Task: estimate the r2SCAN + SOC result for TlTaBr6 (C2/c).
Answer: hole-band spin splitting 0.00 meV, k-linear spin-splitting coefficient of the valence band 0.00 eV Å, conduction-band spin splitting 0.00 meV and spin-splitting parameter α of the conduction band 0.00 eV Å

Task: estimate the DFT-HSE06 result for CsRb2Np3O12 (R-3m).
Answer: calculated minimum direct energy gap 2.81 eV, calculated band gap with SOC 2.34 eV and calculated E_g^dir (with SOC) 2.34 eV

Q: What does DFT-r2SCAN give for Y2(CN2)NCl (Cmmm)?
A: The c-axis hole effective mass is 0.65 m_0, the hole effective mass along b is 3.2 m_0 and the hole mass along the a-axis is 4.2 m_0.

Q: What does r2SCAN+rVV10 give for FrPd2Cl8 (P2/m)?
A: The color coordinate L* is 66, the redness (a*) is -6, the CIELAB b* (+ yellow, − blue) is 6 and the colour coordinate C* (CIELAB) is 8.

Q: What does DFT-r2SCAN give for ScPdAl2 (Cmcm) (remark: metallic, and in good metals electrons carry most of the heat)?
A: The bulk-to-shear modulus ratio is 1.90, the longitudinal wave speed c_L is 6.25 km/s, the v_t is 3.47 km/s, the Debye-averaged speed of sound is 3.87 km/s, the Debye temperature is 446 K and the minimum lattice thermal conductivity is 1.1 W m⁻¹ K⁻¹.

Task: estimate the r2SCAN+rVV10 result for C5H12ClNO (P21/c).
Answer: CBM effective mass 1.70 m_0

Task: estimate the r2SCAN+U shifted to the HSE06 gap result for CaLaMnSnO6 (P1).
Answer: calculated blueshift of the absorption onset from the bandgap 0.43 eV, absorption threshold for vertical transitions at α = 10 μm⁻¹ 3.00 eV, direct-transition absorption coefficient α(589 nm) 0.00 per μm and ideal solar conversion efficiency of a 0.5 micron thick PV cell without phonon-assisted absorption 5.4 %

Task: estimate the DFT-r2SCAN result for NbPd12Ga3 (P4/mmm).
Answer: ħω_p 3.08 eV, root-mean-square Fermi velocity 3.13 ×10⁵ m/s, ρλ 18.4 ×10⁻¹⁶ Ω m², smallest principal plasma frequency 2.27 eV, maximum plasma energy ħω_p 3.41 eV and product of resistivity and electron mean free path along the most favourable axis 16.1 ×10⁻¹⁶ Ω m²

Q: What does DFT-r2SCAN give for Sc2HfAs2 (P4/mbm)?
A: The ⟨V_Bader⟩(Sc) is 11.6 Å3, the ⟨V_Bader⟩(Hf) is 21.2 Å3 and the ⟨V_Bader⟩(As) is 26.1 Å3.

Task: estimate the r2SCAN shifted to the HSE06 gap result for SrSO3 (strontium sulphite) (P21/m).
Answer: RI at 589 nm (19° from the c axis) 1.70, b-axis refractive index at 589 nm 1.79 and refractive index at 589 nm for light polarized at 35° to a 1.80

Task: estimate the r2SCAN+rVV10 result for ordered TlI0.8Br0.2 (Immm).
Answer: electron density-of-states effective mass 0.79 m_0, CB effective density of states at 300 K 1.8e+19 cm⁻³, energy separation to the next conduction band 0.23 eV, hole effective mass m_h* 0.42 m_0, hole density-of-states effective mass 0.91 m_0 and 300 K effective density of valence-band states N_V 2.2e+19 cm⁻³

Q: What does DFT-r2SCAN give for Mg2NiPd (Fm-3m)?
A: The volume is 14.8 Å³ per atom.

Q: What does r2SCAN+U+rVV10 give for KYCuBr6 (C2)?
A: The main component V_zz of the EFG tensor at Cu is -12.6 ×10²¹ V/m², the EFG asymmetry (Cu) is 0.01, the Cu quadrupolar coupling constant C_Q (absolute value) is 67.0 MHz and the highest pure quadrupole resonance frequency of copper is 33.5 MHz.

Task: estimate the r2SCAN+rVV10 result for C12H10CoN8 (P-1).
Answer: mean atoms-in-molecules (AIM) charge on Co 1.34 e, mean atoms-in-molecules (AIM) charge on C 0.16 e, mean atoms-in-molecules (AIM) charge on N -0.51 e and mean atoms-in-molecules (AIM) charge on H 0.08 e

Task: estimate the DFT-r2SCAN result for NbV2Mo (Pmma).
Answer: density of states at the Fermi level 1.02 per eV per atom

Q: What does DFT-r2SCAN give for Zr8C3Sb2N3 (P-3m1)?
A: The Zr 4d contribution to N(E_F) in states per eV per Zr atom is 0.54, the C 2p contribution to N(E_F) in states per eV per C atom is 0.093, the Sb 5s contribution to N(E_F) in states per eV per Sb atom is 0.031, the Sb 5p contribution to N(E_F) in states per eV per Sb atom is 0.65 and the N 2p contribution to N(E_F) in states per eV per N atom is 0.10.

Task: estimate the DFT-r2SCAN result for NbVPd14 (P4/mmm).
Answer: mean atoms-in-molecules (AIM) charge on Nb 1.58 e, mean atoms-in-molecules (AIM) charge on V 1.33 e and mean atoms-in-molecules (AIM) charge on Pd -0.21 e

Task: estimate the DFT-r2SCAN result for NZP-type CdZr4(PO4)6.
Answer: main component V_zz of the EFG tensor at Cd -7.96 ×10²¹ V/m², EFG asymmetry (Cd) 0.00, main component V_zz of the EFG tensor at P -1.44 ×10²¹ V/m² and EFG asymmetry (P) 0.67

Task: estimate the r2SCAN+rVV10 result for Cd(N2H5)2(SO4)2 (hydrazinium cadmium sulfate) (P-1).
Answer: electron m* at 20° relative to [110] 0.60 m_0, electron m* at 7° relative to the c axis 0.70 m_0 and electron m* at 16° relative to [1−10] 1.6 m_0

Task: estimate the DFT-r2SCAN result for Sr2Pt4Ga3As (P-4m2).
Answer: resistivity × MFP, worst axis 52.8 ×10⁻¹⁶ Ω m²

Task: estimate the DFT-r2SCAN result for HfMo2O8 (hafnium molybdate) (P-3m1).
Answer: r²SCAN bandgap excluding SOC 3.77 eV

Q: What does r2SCAN+U+rVV10 give for Rb3TlV2Cl9 (C2/m)?
A: The formation energy from the elements is -1.77 eV atom⁻¹.

Q: What does DFT-r2SCAN give for Ca2GeN2 (Cmce)?
A: The elastic stiffness constant C44 is 57.7 GPa, the elastic stiffness constant C55 is 52.9 GPa and the elastic stiffness constant C66 is 63.6 GPa.

Q: What does r2SCAN+rVV10 give for CsVOBr4 (C2)?
A: The E(VB) − E(VB−1) is 0.32 eV.